Simulation summary

Compound & System & Functional & Remark & Result \\
\hline
interstitial Si near the interface of Si4O5N2 on Si(001) & 4.4 Å into the amorphous Si4O5N2 from interface 1, bonded to 1 N + 1 O at charge +2, bonded to 1 H + 1 N + 1 O + 1 Si at charge 0 & TASK & one site in one model; one charge is only metastable; the defect moves or rebonds away from this site; the same calculation in HSE06 missed its lab check & thermodynamic transition level ε(+2/0) relative to the Si valence band maximum -1.75 eV; thermodynamic transition level ε(+1/0) relative to the Si valence band maximum -2.94 eV \\
Si vacancy near the Al₂O₃/Si(001) interface & 8.6 Å into the Si from interface 1, the upper (001) face of Si against Al2O3, at a site bonded to 4 Si & TASK & one site in one model; one charge is only metastable; a nearby site is lower; a lower state of another sort isn't counted; the same calculation in HSE06 missed its lab check & thermodynamic transition level ε(+2/+1) relative to the Si valence band maximum -0.60 eV; thermodynamic transition level ε(+1/0) relative to the Si valence band maximum -0.10 eV \\
substitutional C on the Si site with added H near the Si₃N₄/Si(001) interface & 3.8 Å into the Si from interface 1 & HSE06 & one site in one model; one charge is only metastable; this method missed its lab check & thermodynamic transition level ε(+1/0) relative to the Si valence band maximum 1.24 eV; thermodynamic transition level ε(+1/-1) relative to the Si valence band maximum 1.23 eV; thermodynamic transition level ε(0/-1) relative to the Si valence band maximum 1.21 eV \\
interstitial Si near the interface of SiO2 on Si(001) (model 3) & 4.2 Å into the amorphous SiO2 from interface 1, bonded to 4 O at charge +2, bonded to 3 O + 1 Si at charge 0 & TASK & one site in one model; one charge is only metastable; the defect moves or rebonds away from this site; the same calculation in HSE06 missed its lab check & thermodynamic transition level ε(+2/+1) relative to the Si valence band maximum -1.77 eV; thermodynamic transition level ε(+1/0) relative to the Si valence band maximum -0.19 eV \\
vacancy on the Si site with added H near the HfSiO₄/Si(001) interface & 3.1 Å into the Si from interface 1, the upper (001) face of Si against HfSiO4 & HISS & one site in one model; one charge is only metastable; the defect moves or rebonds away from this site; its rebonding leaves an atom further out short of a bond; its depth differs with its charge; the same calculation in HSE06 missed its lab check & thermodynamic transition level ε(+3/+2) relative to the Si valence band maximum -0.24 eV; thermodynamic transition level ε(+3/+1) relative to the Si valence band maximum -0.13 eV; thermodynamic transition level ε(+2/+1) relative to the Si valence band maximum -0.03 eV \\
substitutional N on the Si site with added H near the HfO₂/Si(001) interface & 1.8 Å into the Si from interface 1, the upper (001) face of Si against HfO2 & r2SCAN & one site in one model; one charge is only metastable; the passivant doesn't stay bonded at the defect; includes a wider rearrangement of the stack; the same calculation in HSE06 missed its lab check & thermodynamic transition level ε(+2/+1) relative to the Si valence band maximum -0.16 eV \\
H interstitial near the interfaces of ZrO₂ on SiO₂ on Si(001) & 0.7 Å into the amorphous SiO2 from interface 2, the first interface of SiO2 with ZrO2, bonded to 1 O at charge +1, bonded to 1 Zr at charge -1 & HISS & one site in one model; its depth differs with its charge; the same calculation in HSE06 missed its lab check & thermodynamic transition level ε(+1/-1) relative to the Si valence band maximum 0.79 eV \\
an O vacancy near the interface of Hf0.5Zr0.5O2/SiO2 on Si(001) & 0.1 Å into the amorphous Hf0.5Zr0.5O2 from interface 2, the first interface of SiO2 with Hf0.5Zr0.5O2 & r2SCAN & one site in one model; one charge is only metastable; the glass itself may hold the carrier; the same calculation in HSE06 missed its lab check & thermodynamic transition level ε(0/-1) relative to the Si valence band maximum 0.93 eV \\